* IrPtGe2 (space group #11), (001) face, 12.4 Å thick film: BEEF-vdW (remark: doubtful: it includes the strain energy of another functional's geometry) surface energy 1.41 J m-2
* PtCoAl3 (space group #11): PET-OMat-S (machine-learned potential) K_0 140 GPa